Calculated properties

| crystal | symmetry | case | method | remark | result |
|---|---|---|---|---|---|
| Hf3Si8Ti5 | Pm | - | WC | - | average DOS within approximately ±0.4 eV of the Fermi level 0.374 states/eV per atom |
| C6Si5Sn | Cm | -2.4% biaxial strain in the (001) plane | DFT (r2SCAN) | - | electron effective mass 0.37 m₀ |
| GeSi7 | Pmm2 | - | Tersoff (force field) | - | volume per atom 20.3 Å^3/atom |
| Co4Ge7Si | C2 | +0.75% uniaxial strain along [100] | DFT (PBE) | - | distance from Si to its farthest first-shell neighbor 2.424 angstrom; average lateral strain -0.187 % |
| Li2NbO6V | R3 | on the lattice of Li2TaNbO6 | DFT (PBE) | doubtful | electron effective mass 2.15 m₀ |
| AlInSb2 | P3m1 | - | DFT (PBE) | - | G_VRH 23.10 GPa; polycrystalline Young's modulus (Hill) 58.55 GPa; stiffness matrix element C11 75.63 GPa; stiffness matrix element C12 28.85 GPa; stiffness matrix element C13 19.99 GPa |
| PtTe2 | - | isolated sheet | DFT (PBE) | - | ionisation energy 4.77 eV |
| I6Na2Pt | Fm-3m | - | DFT (r2SCAN) | - | electron effective mass 0.31 m₀ |